Calculated properties

Task: estimate the DFT-r2SCAN result for Ge₃S₅Se in Cm (remark: doubtful).
Answer: effective mass of electrons 0.35 m_e

Task: estimate the AM05 result for LaScCu₂O₄ in P-3m1.
Answer: effective mass of electrons 1.04 m_e

Q: What does DFT (LDA) give for ordered Mg₀.₂₅Cd₀.₇₅Se₀.₇₅S₀.₂₅ in R3m?
A: The effective mass of electrons is 0.10 m_e.

Task: estimate the DFT (LDA) result for Mg3HfZrTiN6 in C2 (remark: doubtful).
Answer: effective mass of electrons 0.38 m_e

Q: What does r2SCAN+D4 give for Fr2KSbH2F4 in I4/mmm?
A: The effective mass of electrons is 0.73 m_e.

Q: What does DFT (LDA) give for InAl₂As₃ in Imm2?
A: The effective mass of electrons is 0.07 m_e.

Q: What does DFT-r2SCAN give for Al₄P₃N in R3m?
A: The effective mass of electrons is 0.23 m_e.

Q: What does DFT-PBEsol give for Mg2SiGeAs4 in I-4 (remark: doubtful)?
A: The effective mass of electrons is 0.11 m_e.

Task: estimate the PBEsol+U result for Ba3ZnO4 in Cmmm.
Answer: effective mass of electrons 0.34 m_e

Task: estimate the DFT-PBEsol result for YAl₃O₆ in R-3.
Answer: effective mass of electrons 0.42 m_e

Q: What does LAK give for Cs₅AuO₂Te in P4/mmm?
A: The effective mass of electrons is 1.02 m_e.

Q: What does r2SCAN+D3(BJ) give for InGa₂TeSSe in Cm?
A: The effective mass of electrons is 0.26 m_e.

Task: estimate the LMBJ result for Rb₂KTlI₄ in P2/m (remark: doubtful).
Answer: effective mass of electrons 0.71 m_e

Task: estimate the r2SCAN+D3(BJ) result for KIn₂TaSe₄ in I-42m.
Answer: effective mass of electrons 1.00 m_e

Task: estimate the SCAN+rVV10 result for SrHOBr in P6₃mc.
Answer: effective mass of electrons 0.36 m_e

Task: estimate the r2SCAN+D3(BJ)-ATM result for RbGaBrCl₂ in P1.
Answer: effective mass of electrons 0.91 m_e

Task: estimate the TASK result for Tl2BiOF5 in I4mm (remark: doubtful).
Answer: effective mass of electrons 5.75 m_e

Task: estimate the DFT-PBEsol result for ordered In₀.₂Al₀.₈As₀.₂Sb₀.₈ in R3m.
Answer: effective mass of electrons 0.06 m_e

Q: What does BEEF-vdW give for Sr₂Sb₂O₂S₃ in C2/m?
A: The effective mass of electrons is 0.40 m_e.

Q: What does DFT-r2SCAN give for CdSnZn₂Te₄ in I-4?
A: The effective mass of electrons is 0.23 m_e.

Q: What does DFT-r2SCAN give for Cs2KMoBrF5 in I4mm (remark: doubtful)?
A: The effective mass of electrons is 4.54 m_e.

Task: estimate the HSE03 result for ordered AlP₀.₂₅As₀.₂₅Sb₀.₅ in Amm2.
Answer: effective mass of electrons 0.21 m_e

Task: estimate the DFT (LDA) result for CdAt₃ in C2.
Answer: effective mass of electrons 0.21 m_e

Q: What does DFT-PBEsol give for TlPbGaF6 in P3?
A: The effective mass of electrons is 0.69 m_e.